Simulation summary

1. HgSb2O6 [P-31m]: r²SCAN density 7.50 g/cm³, energy above competing phases -11 meV/atom, cohesive energy 3.79 eV/atom
2. SnV2Br6 [P2/m]: r²SCAN formation energy -1.07 eV/atom
3. trigonal strontium nickel fluoride (Sr<sub>2</sub>NiF<sub>6</sub>) [P-3, #147], ion: F, by: vacancy, directions: 1: r2SCAN+U+rVV10 (on a learned potential's structures, which DFT didn't relax again where its forces were small, with any size correction from that potential's own relaxations) migration barrier for F by vacancies along the easiest path 0.15 eV
4. orthorhombic CuSi<sub>2</sub>O<sub>5</sub> [Pbam, #55]: r2SCAN+U+rVV10 calculated least direct gap 3.41 eV
5. hexagonal Cs<sub>2</sub>TcO<sub>3</sub>F<sub>3</sub> [P6<sub>3</sub>mc, #186]: HSE06 calculated least direct gap 4.61 eV
6. triclinic cadmium zinc chloride (Cd<sub>2</sub>Zn<sub>5</sub>Cl<sub>12</sub>) [P1, #1]: r2SCAN+rVV10 shear modulus 8 GPa, Young's modulus 20 GPa
7. Sr2Ga2Ge2O [P63/mmc]: HSE06 calculated least direct gap 0.86 eV, calculated band gap with spin-orbit coupling 0.57 eV
8. trirutile-type MnSb<sub>2</sub>O<sub>6</sub>, (112) facet: r²SCAN work function 5.26 eV
9. trigonal zirconium tantalum carbide (Zr<sub>3</sub>Ta<sub>8</sub>C<sub>7</sub>) [P-3m1, #164]: GGA-PBEsol shear modulus 158 GPa, Young's modulus 394 GPa
10. rhombohedral scandium iridium hydride (ScIrH<sub>6</sub>) [R-3m, #166]: r²SCAN volume 7.5 Å³/atom
11. hexagonal Na<sub>6</sub>SeS<sub>5</sub> [P-62m, #189]: r2SCAN+rVV10 net magnetic moment 0.00 μB/atom
12. tetragonal Zn<sub>8</sub>Be<sub>8</sub>Ge<sub>15</sub>WN<sub>32</sub> [P-4, #81]: B3LYP formation energy -0.34 eV/atom
13. ZnGaAl2SiN5 [P21]: HSE06 formation energy -1.06 eV/atom
14. trigonal barium magnesium nitride (BaMg<sub>2</sub>N<sub>2</sub>) [P-3m1, #164], neutral Ba-site vacancy, barium-rich environment: r2SCAN+rVV10 formation energy 3.82 eV
15. hexagonal V<sub>2</sub>Ge<sub>2</sub>C [P6<sub>3</sub>/mmc, #194]: r²SCAN density 6.56 g/cm³, energy above competing phases 75 meV/atom, cohesive energy 5.30 eV/atom, states at Fermi level 0.61 per eV per atom
16. orthorhombic yttrium nickel oxide (YNiO<sub>3</sub>) [Pnma, #62]: HSE06 calculated band gap 0.88 eV